crystal & space group & system & expt. & method & remark & result \\
\hline
ordered Ta$_{0.875}$Nb$_{0.125}$C & P2/m, no. 10 & substitutional B on the C site (B$_{C}$) (site 4 of 4), substituted fraction x = 1/16 & - & DFT (r2SCAN) & - & substitution energy 0.1 eV \\
IrSr$_{3}$LiO$_{6}$ & R$\bar{3}$c, no. 167 & substitutional La on the Sr site (La$_{Sr}$), substituted fraction x = 1/12 & - & hybrid DFT (HSE06) & - & net spin moment of the cell 7 μB; largest spin moment on one atom 0.999 μB \\
Zn$_{2}$PBr & P$\bar{4}$m2, no. 115 & neutral Br vacancy (V$_{Br}$), 32-atom supercell & - & hybrid DFT (HSE06) & - & calculated widest gap near the Fermi level 1.280 eV; calculated gap between filled and empty levels 0.143 eV; net spin moment of the cell 1 μB; largest spin moment on one atom 0.026 μB \\
C40 tungsten disilicide & - & - & - & TM & - & calculated gap between filled and empty levels 0.055 eV \\
Heusler AlCu$_{2}$Ti & - & substitutional In on the Al site (In$_{Al}$), substituted fraction x = 1/8 & - & hybrid DFT (HSE06) & doubtful: it includes the strain energy of another functional's geometry & substitution energy 0.6 eV \\
CuBaSbSe$_{3}$ & P2$_{1}$/m, no. 11 & - & - & DFT (PBEsol) & - & bulk modulus 44 GPa \\
Hf4SnC2Se & P-6m2 & (11-20) surface, 6.7 Å film & - & DFT (r2SCAN) & - & work function 3.6 eV \\
BaTiO3 & C2221 & Hf substituting for Ba (site 1 of 2), 1 in 6 & undoped BaTiO3 (perovskite, P4mm): band gap 3.3 eV (approximate) & hybrid DFT (HSE06) & doubtful: the cell isn't fully relaxed & calculated widest gap near the Fermi level 2.712 eV; calculated gap between filled and empty levels 1.111 eV \\
Al$_{2}$Ca$_{6}$O & C2/m, no. 12 & neutral Al vacancy (V$_{Al}$), 36-atom supercell & - & BEEF-vdW & - & density of states within about 0.4 eV of the Fermi level 0.681 states/eV per atom \\
InAlBaPo$_{4}$ & I222, no. 23 & - & - & DFT (r2SCAN) & - & transverse speed of sound in a polycrystal 1.387 km/s; elastic Debye temperature 134.3 K \\
Ru$_{4}$MoHf$_{5}$(110) slab & P4/mmm, no. 123 & thickness t = 9.1 Å & - & DFT (PBEsol) & - & density of states within about 0.2 eV of the Fermi level 0.941 states/eV per atom \\
KAs$_{4}$O$_{6}$Br & P6/mmm, no. 191 & substitutional Sn on the As site (Sn$_{As}$), substituted fraction x = 1/12 & - & DFT (PBEsol) & - & substitution energy 0.6 eV \\